When tetragonal W8Cu in #139 is calculated with LDA (remark: doubtful: it includes the strain energy of another functional's geometry), the ΔHf is 0.2 eV per atom.